Simulation summary

formula	symmetry	case	functional	remark	result
adsorbate-free Ru(0001)	-	C atom (bonded to H, 2 C and Ru; one of 3 alike) of intact adsorbed (2,4-dimethylpentadienyl)(ethylcyclopentadienyl)ruthenium, surface coverage 0.99 nm⁻²	r²SCAN on r²SCAN+rVV10 geometries	partly dissociated, with a bond stretched by over 18%	ground-state Bader charge of C -0.07 e; C Bader charge (core-hole state, incl. hole charge) -1.20 e; adsorbate Bader electron gain in the core-hole state (overstates charge transfer) 0.87; range (max − min) of C 1s shifts over like atoms in the initial-state approximation 0.11 eV
clean (100)-oriented TiN surface	-	MoCl5 adsorbed on a full inhibitor layer of ethanol (bound by EtOH → C2H5O* + ½ H2; 6.7 per nm²), 1.78 nm² periodic slab model	transition-state theory on r²SCAN+rVV10	not checked against measurements; each molecule is taken to wait as the bound ion; the adsorbed precursor is ionized, so this holds only at about one per cell; with estimated vibrations	Arrhenius parameter E_a of molecular desorption at 400 °C 1.43 eV; log10 of the prefactor of molecular desorption in s⁻¹ at 400 °C 16.8; log10 of the molecular desorption rate constant in s⁻¹ at 250 °C 3.0; log10 of the molecular desorption rate constant in s⁻¹ at 400 °C 6.1; log10 of the molecular desorption rate constant in s⁻¹ at 550 °C 8.1
two-step (AB) thermal ALD of Mo on single-crystal Mo(111), A = MoOCl4, B = N2H4	-	doses: 10 Pa for 2 s then 100 Pa for 10 s, with 5 s purges	a mean-field microkinetic model on rev-vdW-DF2 (worse than guessing on published processes)	this model missed its lab check; saturation is unsure, as dense layers rebuild the surface; etching, with solid MoN favoured; that may be false, as this functional puts deposition too far uphill	net Mo growth per cycle at 200 °C -1.1 atoms/nm²
Al solute at the fcc Ir Σ3 (112)[1-10] STGB	-	dopant on Ir site, 1.38 dopant atoms/nm²	PBEsol + Landauer transport	the same calculation in r2SCAN missed its lab check on pure metals' clean boundaries; may not be converged	solute contribution to the specific grain boundary resistance 0.074 fΩ m²; area-specific resistance 0.637 fΩ m²; mean probability of electron backscattering at the interface 56.2 %; G/A (Landauer) 0.8819 ×10¹⁵ S/m²
hydrolysis of the Ge–Si bond in the SiGe cluster model GeH2(SiH3)-SiH3 by H2O in aqueous solution	-	3 additional explicit water molecules, pure water, direct pathway without an adduct	LC-ωPBE-D3(BJ)/SMD//B3LYP-D4	this method missed its lab check; ωB97M-V's barriers for Ge and SiGe are far above those from measured etch rates	Gibbs free energy barrier at 25 °C (largest rise from the reactants or any preceding minimum) 207.0 kJ/mol; log10 of the reaction rate per bond in 1/s from the Eyring equation for pure water at 25 °C -23.5
isolated Cd⁰–Cs⁰ atom pair	-	lowest state found, E(AB) − E(A) − E(B)	scalar-relativistic r²SCAN	not checked against measurements	interaction energy at a separation of 0.35 Å 9552.0 eV; interaction energy at a separation of 0.4 Å 6671.8 eV; interaction energy at a separation of 0.45 Å 4828.0 eV; interaction energy at a separation of 0.5 Å 3570.6 eV; interaction energy at a separation of 0.6 Å 2010.5 eV; interaction energy at a separation of 0.7 Å 1180.1 eV
a shorted capacitor of polar (Pca21) Hf0.5Zr0.5O2 (001) between Mo(110) electrodes	-	8 cation planes thick, ordered alloy, bcc Mo strained to fit the film, abrupt single-domain model, polarization counted from cubic fluorite, with 1/2 O added for each outermost cation at its top interface, polarized away from the top interface	r²SCAN+rVV10	the same calculation in HSE06 missed its lab check	electron Schottky barrier height with polarization pointing away from the interface 1.41 eV; electron Schottky barrier height with polarization pointing toward the interface 1.39 eV; hole Schottky barrier height with polarization pointing away from the interface 3.19 eV; hole SBH at the interface on the head side of the polarization vector 3.21 eV
amorphous indium zinc oxide with an atomic In:Zn ratio of 1:3	-	Zn atom (neighbours O at 1.91, 1.94 and 2.05 Å; nearest metal Zn at 2.74 Å; 3.91 Å from the defect) at interstitial H (charge +1; as a hydroxyl; nearest metals Zn at 2.3 Å, Zn at 2.4 Å, Zn at 2.5 Å, Zn at 2.6 Å and Zn at 2.7 Å)	r²SCAN	such values missed their lab check; a learned potential made the glass	C_Q(⁶⁷Zn) 39.4 MHz; quadrupolar asymmetry parameter η_Q 0.70
a-InGaZnO (In:Ga:Zn = 1:1:4)	-	In atom (bonded to 5 O; 3.46 Å from the defect) at interstitial H (charge -1; as a hydroxyl; nearest metals Zn at 2.5 Å, Zn at 2.5 Å, Zn at 2.5 Å, Zn at 2.6 Å and Zn at 3.1 Å)	r²SCAN	such values missed their lab check, which had only other elements; a learned potential made the glass; metals trap two of the electrons, and in HSE06 such forms are almost never as stable as charge +1	¹¹⁵In NMR quadrupolar coupling parameter C_Q 250 MHz; quadrupolar asymmetry parameter η_Q 0.70
substitution step from [Ti(OH)4(H2O)2] + CH4N2O to [TiO(CH4N2O)(OH)2(H2O)2] + H2O in water	-	ligand, in any protonation state: urea	r²SCAN-D4/SMD//B3LYP-D4 with no outer waters	not checked against measurements, and ωB97M-V/SMD's mean absolute error on binding constants is 8.1 log units	logarithmic equilibrium constant log K at 25 °C 0.2
gas-phase dissociative electron attachment e⁻ + SnMe(OH)2 → Sn(OH)2 + CH3⁻	-	-	ωB97M-V//ωB97X-D3(BJ)	not checked against measurements	reaction threshold energy from thermochemistry at 0 K 0.74 eV
•Si≡C3 defect near the interface of SiO2 on polar-face 4H-SiC in model 3	-	0.6 Å into the 4H-SiC from interface 1, the Si face, (0001), of 4H-SiC against SiO2, total charge +1, reaction: Si-H → bare Si + H in a nearby bond	HISS	one path at one site in one model; the bonds that change differ from those named; the same calculation in HSE06 missed its lab check	energy of the transition state relative to the final state 1.01 eV
gas-phase reaction SiCl3F → SiCl2F + Cl	-	-	a collision-limit estimate on PBE0-D3(BJ) with Lindemann falloff	not checked against measurements	log₁₀ k_ub (s⁻¹), upper bound at T = 300 °C and p(N2) = 100 Pa -24.9
bare C54-TiSi2(001)	-	reaction Mo(C6H6)2 → C12H11Mo* + H* (by C-H scission), 1.57 nm² cell	r²SCAN+rVV10	not checked against measurements; a structure isn't fully relaxed; the slab has a lower form	reaction energy from the separated reactants to the adsorbed products -2.80 eV
interstitial H in amorphous In-Ga-Zn-O with an In:Ga:Zn atomic ratio of 2:3:1	-	sample #1 (174 atoms), Fermi level at the CBM, relative to ½H2	HSE06 (relaxed in HSE06)	a learned potential made the glass; the activation energy is too high, to judge by measurements	sum of the lowest formation energy and the long-range migration barrier, charge +1 0.57 eV
gaseous MoCl2(NCMe)⁺	-	quartet, rearranged, cation of: (acetonitrile)dichloromolybdenum	ωB97X-D3(BJ)	-	shortest d(Mo–Cl) 2.196 Å; r(Mo-N) 2.083 Å
near-interfacial O_i defect in an a-HfO2/a-In3GaZn2O8 stack	-	1.8 Å into the amorphous In3GaZn2O8 from interface 1, bonded to 1 Hf + 1 In + 1 O at charge +2, bonded to 2 Hf + 1 Zn at charge -2	HSE	one site in one model; the glass itself may hold the carrier; its depth differs with its charge; this method missed its lab check; includes rebonding	configuration-coordinate difference ΔQ between the 0 and -2 charge states 18.6 amu^½ Å
amorphous Al2O3 with a surface OH density of 7.2 nm⁻²	-	C atom (bonded to 3 H and C; one of 2 alike) of intact adsorbed iPrOH, surface coverage 0.90 nm⁻²	r²SCAN ΔSCF on r²SCAN+rVV10 geometries	not checked against measurements; one small patch, and a learned potential made the glass; the surface is metastable, as it has a lower form	core-level C 1s binding-energy shift (relative to C bonded to 3 H and C in gaseous iPrOH) 0.14 eV; initial-state part of the C 1s shift (relative to C bonded to 3 H and C in gaseous iPrOH) 1.03 eV; final-state (screening) part of the C 1s shift (relative to C bonded to 3 H and C in gaseous iPrOH) -0.89 eV
WC-type MoP	-	single-crystalline, (10-10) top surface, I ∥ [0001], specularity parameter p = 0 at all surfaces	r²SCAN + a Boltzmann size-effect model	not checked against measurements; its bulk resistivity comes from a calculation that missed its lab check	thin-film resistivity at 295 K and 5 nm thickness 15.0 μΩ-cm; thin-film resistivity at 295 K and 10 nm thickness 12.0 μΩ-cm; thin-film resistivity at 295 K and 20 nm thickness 10.3 μΩ-cm
cubic Rh	#225	exchange of a solute Sn atom with a neighboring Rh vacancy, jump vector (0, 0.5, 0.5) in fractional coordinates, jump length 2.69 Å	r²SCAN + a wind-force scattering model	this method missed its lab check; its sign is often wrong in transition metals	wind effective valence times resistivity, K, with the current parallel to the atomic jump (negative sign for a wind force along the electron flow) 66 μΩ-cm
cubic Cu	#225	vacancy-assisted Ni migration, substitutional on the Cu site, paired with V_Cu	PBEsol on r²SCAN geometries	not checked against measurements	3D migration barrier 1.18 eV; highest saddle-point energy for solute jumps, relative to the most stable solute–vacancy pair 1.18 eV; vacancy–solute binding energy, positive for attraction 0.00 eV
low-density amorphous InGaZnO4 (5.24 g/cm³)	-	O atom (of a hydroxyl; neighbours Zn at 1.95 Å (which has 4 O), Zn at 2.07 Å (4 O), In at 2.35 Å (6 O); H at 0.969 Å; 0.97 Å from the defect) at interstitial H (charge +1; as a hydroxyl; nearest metals Zn at 2.4 Å, Zn at 2.5 Å, In at 2.7 Å, Ga at 3.5 Å and In at 3.6 Å), 1 eV smearing, energy calibration from the experimental ZnO peak position	LAK with a full core hole on r²SCAN geometries	such values missed their lab check; a learned potential made the glass	O K-edge onset energy (σ = 0.25 Mb) 533.15 eV; normalized first moment of the O K-edge XAS spectrum over 528–548 eV 538.99 eV; X-ray absorption peak energy E_p (O K edge, 1st of 2 peaks) 535.6 eV; energy position of oxygen K-edge XANES peak 2 of 2 537.2 eV
wurtzite GaN with Y on 41.7% of the cation sites	-	stress-free, one quasi-random Ga28Y20N48 cell, uniform polarization reversal through the layered hexagonal structure	r²SCAN	-	P_s along c (ΔP/2) 99.7 μC cm⁻²
AlH(N(CH3)2)* → AlH* + N(CH3)2* on Al/Ir-terminated IrAl(110)	-	-	RPBE//rev-vdW-DF2	a bond is so stretched that an adsorbate may be little more than its pieces; the barrier may be far too high, as the path may not begin at the reactant's lowest pose	forward activation barrier from the adsorbed reactant 1.67 eV
V_O + H near the interface of a-Al2O3 on a-InGaZnO4	-	in the amorphous Al2O3, 5.1 Å away from interface 1	HSE	one site in one model; shallow levels aren't counted; the passivant doesn't stay bonded at the defect	q for E_VBM ≤ E_F ≤ E_CBM in a-InGaZnO4 3 e
clean monoclinic HfO2(-111) surface	-	Cl atom (bonded to Zr, and to 2 Hf of the surface) of intact adsorbed ZrCl4, surface coverage 0.76 nm⁻²	r²SCAN on r²SCAN+rVV10 geometries	partly dissociated, with a bond stretched by over 18%	ground-state Bader charge of Cl -0.73 e; Cl Bader charge (core-hole state, incl. hole charge) 0.00 e; adsorbate Bader electron gain in the core-hole state (overstates charge transfer) 0.20
CHC adsorbed on Si/Ti-terminated Ti5Si3(0001)	-	-	rev-vdW-DF2	the program warned about an electronic state	sum of net atomic Bader charges over the adsorbate -1.93 e; ΔΦ_ads at an area of 1.44 nm² per adsorbate 0.01 eV; wavenumber of the stiffest harmonic adsorbate mode 2973 cm^-1
C-type Y2O3	-	substitutional La on the Y site, Wyckoff site 8a, coordination number 6 with O ligands, mean distance 2.28 Å, optimal growth conditions for this dopant, elemental-referenced chemical potentials -7.53 eV (La) and -8.04 eV (Y)	r²SCAN with HSE06 band edges	not checked against measurements	formation energy at the VBM for charge state 0 0.29 eV; formation energy at the VBM for charge state -1 5.58 eV; formation energy at the VBM for charge state -2 11.43 eV; formation energy (E_F = E_g/2) 0.29 eV
(2×1)-reconstructed Si0.5Ge0.5(100) surface with each dimer atom capped by a single H	-	band of the Ge-H stretch of GeH bonded to two Ge and Si (one mode per cell) at the reacting site before the step Si-H* + Hf(NMe2)4 → Si-Hf(NMe2)3* + HNMe2, slab model with a cell area of 1.2 nm²	rev-vdW-DF2	not checked against measurements; one random arrangement of the alloy	infrared intensity I_⊥ (per cell, field perpendicular to the surface plane) 18 km/mol
interstitial O in amorphous In-Ga-Zn-O with an In:Ga:Zn atomic ratio of 1:1:2	-	at a site where it rests at charge 0 as a peroxide ion, with O bonded to Ga at 1.97 Å, Ga at 2.05 Å, and O bonded to Ga at 1.92 Å, Zn at 1.95 Å, Fermi level at the conduction band minimum, against ½O2	HISS	a learned potential made the glass; not checked against measurements, and a related check on crystals missed; one site in one model	energy of formation for charge state 0 0.65 eV
4H-SiC	P63mc	interstitial Ir, net spin 1 μB at charge 0 and 0 μB at charge -1	HISS	such values missed their lab check	vertical emission energy for radiative capture of an electron by the defect in charge state 0 0.67 eV; optical ionization energy (vertical) for electron detrapping from charge -1 2.01 eV; classical (Franck-Condon) emission energy for radiative hole capture at charge -1 1.67 eV; vertical hole photoionization energy of the defect in charge state 0 3.01 eV
S substituting for Si at the Σ9 (221)[1-10] symmetric tilt grain boundary in fluorite CoSi2	-	2.36 solutes per nm² of boundary	r²SCAN	-	minimum S-Co internuclear distance 2.14 Å; minimum S-Si internuclear distance 2.22 Å; QTAIM (Bader) atomic charge of the S solute -0.92 e; extra boundary-normal displacement of the grains compared with the clean boundary (positive = expansion) 0.01 Å